* a shorted capacitor of wurtzite Al0.67Sc0.33N (0001) between Mo(110) electrodes, 8 cation planes thick, ordered alloy with zigzag chains of the rarer cation, bcc Mo strained to fit the film, single domain, with Si in place of all the outermost cations at its top interface, polarized away from the top interface: PBEsol with a finer k-mesh on r2SCAN+rVV10 geometries (remark: the same calculation in HSE06 missed its lab check; an interface reacted) electron injection barrier at the electrode from which the polarization points away 0.55 eV, electron Schottky barrier height with polarization pointing toward the interface 1.08 eV, Schottky barrier for holes ΦBp (P away from the contact) 2.14 eV, φBp at the interface where P points from the film into the electrode 1.61 eV
* zero-bias MIM junction of FE Hf₀.₅Zr₀.₅O₂(001) (Pca2_1) with W(110) on both sides, 8 cation planes thick, ordered alloy, bcc W strained to fit the film, single domain, polarization counted from cubic fluorite, with Sn in place of all the outermost cations at its top interface, polarized away from the top interface: LDA on r2SCAN+rVV10 geometries (remark: the same calculation in HSE06 missed its lab check; an interface reacted) electron injection barrier at the electrode from which the polarization points away 2.05 eV, electron Schottky barrier height with polarization pointing toward the interface 1.76 eV, Schottky barrier for holes ΦBp (P away from the contact) 1.95 eV, φBp at the interface where P points from the film into the electrode 2.24 eV
* ferroelectric orthorhombic (Pca2_1) ZrO₂(111) sandwiched between short-circuited Au(111) electrodes, film: 6 cation layers, single domain, electrodes: FCC Au strained to film, interfaces: abrupt, polarization reference: cubic fluorite: HSE06 band edges on the r2SCAN+rVV10 line-up (remark: this method missed its lab check; the electrode is strained by up to 6.8%; an electrode reconstructed) electron injection barrier at the electrode from which the polarization points away 2.58 eV, electron Schottky barrier height with polarization pointing toward the interface 2.26 eV, Schottky barrier for holes ΦBp (P away from the contact) 2.98 eV, φBp at the interface where P points from the film into the electrode 3.29 eV
* a shorted capacitor of polar (Pca21) Hf0.5Zr0.5O2 (001) between O-ended IrO2(100) electrodes, 8 cation planes thick, ordered alloy, rutile IrO2 strained to fit the film, abrupt single-domain model, polarization counted from cubic fluorite, with 1/2 N added for each outermost cation at its top interface, polarized away from the top interface: r2SCAN+rVV10 (remark: the same calculation in HSE06 missed its lab check; an electrode reconstructed) electron injection barrier at the electrode from which the polarization points away 2.97 eV, electron Schottky barrier height with polarization pointing toward the interface 1.60 eV, Schottky barrier for holes ΦBp (P away from the contact) 1.60 eV, φBp at the interface where P points from the film into the electrode 2.96 eV
* ferroelectric Pca2_1 Hf₀.₅Zr₀.₅O₂(001) film sandwiched between O-terminated RuO₂(100) electrodes under short-circuit conditions, 8 cation planes thick, ordered alloy, rutile RuO2 strained to fit the film, abrupt single-domain model, polarization counted from cubic fluorite, with 1/2 O added for each outermost cation at its top interface, polarized toward the top interface: r2SCAN+rVV10 (remark: the same calculation in HSE06 missed its lab check) electron injection barrier at the electrode from which the polarization points away 3.64 eV, electron Schottky barrier height with polarization pointing toward the interface 4.09 eV, Schottky barrier for holes ΦBp (P away from the contact) 1.01 eV, φBp at the interface where P points from the film into the electrode 0.56 eV
* short-circuited RhAl(001)/Zn₀.₆₇Mg₀.₃₃O(0001)/RhAl(001) capacitor with a wurtzite film and Rh-terminated electrodes, film thickness: 8 cation planes, alloy order: zigzag minority-cation chains, electrodes: CsCl-type RhAl strained to the film, interfaces: abrupt, single domain: r2SCAN+rVV10 (remark: the same calculation in HSE06 missed its lab check; the electrode is strained by up to 5.8%) electron injection barrier at the electrode from which the polarization points away 0.31 eV, electron Schottky barrier height with polarization pointing toward the interface 0.53 eV, Schottky barrier for holes ΦBp (P away from the contact) 1.84 eV, φBp at the interface where P points from the film into the electrode 1.62 eV
* Pt(111)/w-Al₀.₆₇Sc₀.₃₃N(0001)/Pt(111) capacitor in short circuit, 8 cation monolayers, zigzag cation ordering, fcc Pt electrodes strained to the film's in-plane lattice, abrupt single-domain, electrode metal of the first plane at the top interface swapped for Ru, P pointing from the top interface toward the bottom one: spin-polarized r2SCAN+rVV10 on geometries relaxed without spin (remark: the same calculation in HSE06 missed its lab check; an electrode reconstructed) electron injection barrier at the electrode from which the polarization points away 1.60 eV, electron Schottky barrier height with polarization pointing toward the interface 2.24 eV, Schottky barrier for holes ΦBp (P away from the contact) 1.76 eV, φBp at the interface where P points from the film into the electrode 1.12 eV
* RuAl(001)/PbTiO₃(001)/RuAl(001) capacitor (P4mm film, Ru-terminated electrodes) under short-circuit boundary conditions, 16 cation layers, TiO₂ below, PbO above, CsCl-type RuAl lattice-matched to the film, abrupt interfaces, monodomain, polarization oriented toward the top interface: RPBE on r2SCAN+rVV10 geometries (remark: the same calculation in HSE06 missed its lab check; the electrode is strained by up to 8.0%) electron injection barrier at the electrode from which the polarization points away 0.64 eV, electron Schottky barrier height with polarization pointing toward the interface 0.40 eV, Schottky barrier for holes ΦBp (P away from the contact) 1.14 eV, φBp at the interface where P points from the film into the electrode 1.37 eV
* zero-bias MIM junction of FE Hf₀.₅Zr₀.₅O₂(001) (Pca2_1) with Cr(110) on both sides, 8-cation-layer monodomain ordered-alloy film, abrupt interfaces, body-centered cubic chromium strained to match, cubic fluorite as the polarization reference: PBEsol on r2SCAN+rVV10 geometries (remark: the same calculation in HSE06 missed its lab check; the electrode is strained by up to 5.4%) electron injection barrier at the electrode from which the polarization points away 1.40 eV, electron Schottky barrier height with polarization pointing toward the interface 1.69 eV, Schottky barrier for holes ΦBp (P away from the contact) 2.65 eV, φBp at the interface where P points from the film into the electrode 2.37 eV
* shorted MIM capacitor with a monoclinic (P21/c) ZrO₂(001) dielectric and Ir(110) electrodes, single-domain abrupt model, 8 cation planes, clamped to the polar phase's lattice, twofold axis a along the polar phase's long axis, fcc Ir strained to the film: PBEsol with a finer k-mesh on r2SCAN+rVV10 geometries (remark: the same calculation in HSE06 missed its lab check) mean of the top- and bottom-electrode barrier heights for electrons 1.17 eV, average p-type Schottky barrier height of the two interfaces 2.46 eV
* ferroelectric Pca2_1 ZrO₂(001) film sandwiched between Ti-terminated TiN(111) electrodes under short-circuit conditions, 10 cation layers thick, TiN (NaCl structure) strained to the film's in-plane lattice, single-domain state, abrupt interfaces, polarization zero at cubic fluorite: RPBE on r2SCAN+rVV10 geometries (remark: the same calculation in HSE06 missed its lab check; a band edge is near the Fermi level in r2SCAN+rVV10, so carriers may spill into the film; electrons in the film probably pin an interface's barrier) electron injection barrier at the electrode from which the polarization points away 0.79 eV, electron Schottky barrier height with polarization pointing toward the interface 0.18 eV, Schottky barrier for holes ΦBp (P away from the contact) 3.18 eV, φBp at the interface where P points from the film into the electrode 3.79 eV
* a shorted capacitor of wurtzite GaN (0001) between SrO-ended SrVO3(001) electrodes, 8 cation planes thick, cubic perovskite SrVO3 strained to fit the film, abrupt single-domain model: RPBE on r2SCAN+rVV10 geometries (remark: the same calculation in HSE06 missed its lab check; an electrode reconstructed; sensitive to spin; carriers spilled into the film in r2SCAN+rVV10, so barriers and fields reflect a pinned band edge, not the interface; in GaN, electron barriers came out too high and hole barriers too low) electron injection barrier at the electrode from which the polarization points away 2.30 eV, electron Schottky barrier height with polarization pointing toward the interface -0.50 eV, Schottky barrier for holes ΦBp (P away from the contact) -0.30 eV, φBp at the interface where P points from the film into the electrode 2.50 eV
* Pt(111)/w-AlN(0001)/Pt(111) capacitor in short circuit, 8 cation planes thick, fcc Pt strained to fit the film, single domain, with 1/3 O added for each outermost cation at its top interface, polarized away from the top interface: PBEsol with a finer k-mesh on r2SCAN+rVV10 geometries (remark: the same calculation in HSE06 missed its lab check; an electrode reconstructed; an interface reacted) electron injection barrier at the electrode from which the polarization points away 2.83 eV, electron Schottky barrier height with polarization pointing toward the interface 2.96 eV, Schottky barrier for holes ΦBp (P away from the contact) 1.39 eV, φBp at the interface where P points from the film into the electrode 1.27 eV
* wurtzite ZnO(0001) slab between two WSi₂(110) contacts held at equal potential, 8 cation planes thick, tetragonal WSi₂ strained into registry with the film, abrupt monodomain: r2SCAN+rVV10 (remark: the same calculation in HSE06 missed its lab check; the electrode is strained by up to 5.8%; carriers spilled into the film in r2SCAN+rVV10, so barriers and fields reflect a pinned band edge, not the interface) electron injection barrier at the electrode from which the polarization points away -0.86 eV, electron Schottky barrier height with polarization pointing toward the interface 0.30 eV, Schottky barrier for holes ΦBp (P away from the contact) 2.05 eV, φBp at the interface where P points from the film into the electrode 0.88 eV
* ferroelectric Pca2_1 Hf₀.₅Zr₀.₅O₂(001) film sandwiched between Ti-terminated TiN(111) electrodes under short-circuit conditions, 8 cation planes thick, ordered alloy, rock-salt TiN strained to fit the film, abrupt single-domain model, polarization counted from cubic fluorite, with 1/2 O removed and 1/2 F added for each outermost cation at its top interface, polarized away from the top interface: HSE06 band edges on the r2SCAN+rVV10 line-up (remark: this method missed its lab check; the film became distorted at an interface) electron injection barrier at the electrode from which the polarization points away 1.35 eV, electron Schottky barrier height with polarization pointing toward the interface 0.83 eV, Schottky barrier for holes ΦBp (P away from the contact) 4.39 eV, φBp at the interface where P points from the film into the electrode 4.90 eV
* zero-bias MIM junction of FE HfO₂(111) (Pca2_1) with Ru(0001) on both sides, 6 cation planes thick, hcp Ru strained to fit the film, abrupt single-domain model, polarization counted from cubic fluorite, with 1 O added for each outermost cation at its top interface, polarized toward the top interface: RPBE on r2SCAN+rVV10 geometries (remark: the same calculation in HSE06 missed its lab check) electron injection barrier at the electrode from which the polarization points away 2.02 eV, electron Schottky barrier height with polarization pointing toward the interface 2.82 eV, Schottky barrier for holes ΦBp (P away from the contact) 2.54 eV, φBp at the interface where P points from the film into the electrode 1.74 eV
* Cr(001)/w-AlN(0001)/Cr(001) capacitor in short circuit, 8 cation layers thick, bcc Cr strained to match the film, abrupt interfaces, single domain: RPBE on r2SCAN+rVV10 geometries (remark: the same calculation in HSE06 missed its lab check; sensitive to spin) electron injection barrier at the electrode from which the polarization points away 1.99 eV, electron Schottky barrier height with polarization pointing toward the interface 2.02 eV, Schottky barrier for holes ΦBp (P away from the contact) 2.35 eV, φBp at the interface where P points from the film into the electrode 2.32 eV
* a shorted capacitor of wurtzite Al0.86B0.14N (0001) between Al(111) electrodes, 8 cation planes thick, ordered alloy with zigzag chains of the rarer cation, fcc Al strained to fit the film, abrupt single-domain model: RPBE on r2SCAN+rVV10 geometries (remark: the same calculation in HSE06 missed its lab check; the electrode is strained by up to 5.2%; an electrode reconstructed) electron injection barrier at the electrode from which the polarization points away 2.34 eV, electron Schottky barrier height with polarization pointing toward the interface 2.37 eV, Schottky barrier for holes ΦBp (P away from the contact) 2.23 eV, φBp at the interface where P points from the film into the electrode 2.20 eV
* zero-bias MIM junction of FE HfO₂(001) (Pca2_1) with Re(0001) on both sides, film thickness: 8 cation planes, electrodes: hcp Re strained to the film, interfaces: abrupt, single domain, P reference: cubic fluorite: PBEsol in Quantum ESPRESSO on r2SCAN+rVV10 geometries (remark: the same calculation in HSE06 missed its lab check; the electrode is strained by up to 5.3%) electron injection barrier at the electrode from which the polarization points away 1.28 eV, electron Schottky barrier height with polarization pointing toward the interface 2.53 eV, Schottky barrier for holes ΦBp (P away from the contact) 3.21 eV, φBp at the interface where P points from the film into the electrode 1.96 eV
* ferroelectric orthorhombic (Pca2_1) ZrO₂(111) sandwiched between short-circuited V(111) electrodes, abrupt single-domain model, 6 cation planes across the film, bcc V lattice-matched to the film by strain, cubic fluorite as the polarization reference: PBEsol with a finer k-mesh on r2SCAN+rVV10 geometries (remark: the same calculation in HSE06 missed its lab check; an electrode reconstructed) electron injection barrier at the electrode from which the polarization points away 0.71 eV, electron Schottky barrier height with polarization pointing toward the interface 0.84 eV, Schottky barrier for holes ΦBp (P away from the contact) 3.09 eV, φBp at the interface where P points from the film into the electrode 2.96 eV
* short-circuited capacitor of tetragonal P4mm KNbO₃(001) with TiN(001) electrodes, 17 cation planes thick, ending in KO, rock-salt TiN strained to fit the film, started as one domain, polarity named as it started: PBEsol on r2SCAN+rVV10 geometries (remark: the same calculation in HSE06 missed its lab check; the electrode is strained by up to 6.0%; the film split into two opposed domains, so its polarization and field are only means; carriers spilled into the film in r2SCAN+rVV10, so barriers and fields reflect a pinned band edge, not the interface; rough, as the potential in the film isn't linear) electron injection barrier at the electrode from which the polarization points away -0.51 eV, electron Schottky barrier height with polarization pointing toward the interface -0.50 eV, Schottky barrier for holes ΦBp (P away from the contact) 2.03 eV, φBp at the interface where P points from the film into the electrode 2.01 eV